Calculated properties

Crystal  Symmetry  System  Method  Result
tetragonal CsKMnCl4Br2  I-4m2  -  LDA  largest single-site spin moment (m_max) 2.781 μ_B; E_MAE (easy axis > 0) -0.063 meV per atom; Ku -0.360 MJ/m³; orbital part of the moment on the most strongly magnetic element -0.001 μ_B
Ag4AuSnSb2  P-4m2  -  LDA  calculated E_gap 0.00 eV
InGaTeS  Pm  -  r²SCAN+D3(BJ)  E_f -0.53 eV/atom
monoclinic SrAg6Zn6  C2/m  gold substitutional on zinc (AuZn) (site 1 of 2), substitution level 1/12  HISS  electronic density of states near the Fermi level (within about 0.4 eV) 0.284 states/eV per atom